Calculated properties

Si(110), with one H on each top Si atom, band of the Si-H stretch of SiH bonded to three Si (one mode per cell) at the reacting site before the step Si-H* + HfCl4 → Si-HfCl3* + HCl, 1.3 nm² cell by GGA-PBEsol → mean length of the stretching bonds 1.508 Å
amorphous mixed oxide of indium, gallium and zinc in the atomic proportions 1:1:4, O atom (bonded to 1 Ga and 3 Zn; 3.26 Å from the defect) at an O vacancy (charge +2; the missing O was bonded to 1 In, 1 Ga and 1 Zn; nearest metals In at 2.3 Å, Zn at 2.5 Å, Ga at 2.7 Å, In at 3.4 Å and In at 3.5 Å) by r²SCAN (remark: not checked against measurements; a learned potential made the glass; without the cell's charged background, about 0.2 eV higher per unit of positive charge; with the core hole its sign may differ) → initial-state O 1s binding-energy shift (relative to its element's mean in the defect-free film) 1.02 eV, initial-state O 1s binding-energy shift (relative to the same atom without the defect) 0.18 eV
hexagonal gallium(III) nitride, fluorine atom occupying a nitrogen lattice site (FN), minimum-energy configuration at every charge state by HSE (remark: not checked against measurements) → relaxation volume (charge +2, Fermi level at the valence band top) 6.9 Å³, relaxation volume (charge +2, Fermi level at the conduction band bottom) 19.1 Å³, slope of the formation energy with tensile biaxial strain in the (001) plane (charge +2, Fermi level at the valence band top) -185 meV/%, slope of the formation energy with tensile strain under uniaxial stress along [100] (charge +2, Fermi level at the valence band top) -63 meV/%
amorphous mixed oxide of indium, gallium and zinc in the atomic proportions 3:2:1, O atom (bonded to 1 In and 2 Ga at 1.88 to 2.17 Å), no defects, quench #1 by r²SCAN (remark: such values missed their lab check; a learned potential made the glass) → quadrupole coupling C_Q of ¹⁷O 3.81 MHz, field-gradient asymmetry η 0.31
AlN (wurtzite), B content 4.17% of cation sites, (0001) film, +1% epitaxial strain, one Al₄₆B₂N₄₈ SQS supercell, single-domain state by LDA (remark: not checked against measurements) → elastic constant C11 385 GPa, elastic constant C12 131 GPa, elastic constant C13 114 GPa, elastic constant C33 349 GPa, elastic constant C44 122 GPa
isolated Al adatom on Pd(111) by transition-state theory on RPBE with PBEsol's prefactor (remark: the same calculation in r2SCAN+rVV10 missed its lab check on barriers; the slab's magnetism may be an artefact) → rate per path of hopping in the easiest direction (25 °C) 1.1e+10 s⁻¹, rate per path of hopping in the easiest direction (100 °C) 3.5e+10 s⁻¹, rate per path of hopping in the easiest direction (250 °C) 1.4e+11 s⁻¹
a-HfO₂ on a-SiO₂ (model 2), O atom (bonded to 1 Si at 1.61 Å and 1 Hf at 1.95 Å with an angle of 145°; 0.7 Å into the amorphous HfO2 from the interface) in a stack by HSE06 ΔSCF (remark: atoms' shifts narrowly missed their lab check; one small model of the interface) → core-level O 1s binding-energy shift (relative to the mean line inside the amorphous HfO2) -0.22 eV
AlN (wurtzite), Lu content 8.33% of cation sites, (0001) film, +2% epitaxial strain, one Al₄₄Lu₄N₄₈ SQS supercell, single-domain state by LDA (remark: not checked against measurements) → elastic constant C11 331 GPa, elastic constant C12 122 GPa, elastic constant C13 118 GPa, elastic constant C33 264 GPa, elastic constant C44 117 GPa